CuMnO2 (C2/m), (31-1) surface, ending in CuMnO2 over CuMnO2; r2SCAN+U; γ_surf: 1.1 J/m²
(001)-oriented orthorhombic Ag2SO4 surface (Fddd, No. 70), terminated by 2 O over Ag2S; r2SCAN meta-GGA; γ_surf: 0.4 J/m²
Sc3Ni2Si3 (Cmcm), (010) surface, ending in 2 Sc over 2 Si; r2SCAN meta-GGA; γ_surf: 1.3 J/m²
(131)-oriented Y6C3S2 surface (C2/m, No. 12), terminated by 3 Y over C3S2; r2SCAN meta-GGA; γ_surf: 0.9 J/m²